Calculated properties

We ran HSE06 on Cd2BeSSe2 in P3m1 (remark: doubtful: it includes the strain energy of another functional's geometry) and found that its formation energy is -0.5 eV per atom.

When TaNb3As4 in C2 is calculated with PET-OMat-S (machine-learned potential), the formation energy is -0.6 eV per atom.

We ran LDA on ScSi2NbO8 in I-4m2 and found that its theoretical smallest direct gap is 3.117 eV.

We ran PBEsol on the vanadium zinc nitride V2ZnN in P63/mmc (remark: without LO-TO splitting) and found that its highest zone-center phonon frequency is 672 cm⁻¹.

When In3AlSb4 in Pmm2 is calculated with LDA, the volume is 33 Å³ per atom.

When Ba2ZrTiO6 in Fm-3m (-1.5% uniaxial strain along [111]) is calculated with r²SCAN0+SOC, the theoretical smallest direct gap is 4.882 eV.

We ran r²SCAN on intermetallic Fe6Ga3AlV2 in Immm (remark: doubtful) and found that its density of states within about 0.4 eV of the Fermi level is 0.729 states/eV per atom, its spin polarisation near the Fermi level is -17.93 %, its shear modulus (Hill average) is 69.93 GPa, its Young's modulus (Hill average) is 172.7 GPa, its highest zone-centre vibration of the computed cell is 357.6 cm⁻¹ and its largest spin moment on one atom is 2.222 μB.

We ran r²SCAN on Pb2Zn5S5Te2 in R3m and found that its volume is 26 Å³ per atom.